Calculated properties

crystal  space group  system  method  B_0 [GPa]
tetragonal LaCoAl₆  P4/mmm  at the lattice parameters of LaCoGa₆  DFT-PBEsol  107